Simulation summary

- ordered Sn0.25Ge1.75C [C2]: HSE06 formation energy from the elements 0.64 eV per atom